Calculated properties

We ran DFT (r2SCAN) on TiTe (No. 62) (remark: The state that began with all its spins parallel has moments of quite other sizes, and lies 32 meV per spin above this order in r2SCAN, which is far more than in the model. So its spins don't follow the model, and none of these values can be relied on) and found that its Curie Weiss temperature is 222 K. We ran r2SCAN + SOC on Ca2CoIr2 (Immm) and found that its orbital moments (spins along [1 0.09 0], Co) is 0.059 μB. We ran GW (G0W0@r2SCAN) on Ag2CdGeS4 (No. 33) and found that its calculated band gap is 2.3 eV. Experimentally, it has a band gap of 2.32 eV (orthorhombic, Pna2_1). We ran r2SCAN+rVV10 and r2SCAN on MgIn2SnAs4 (No. 121) and found that its hole polaron mass is 0.52 m_e.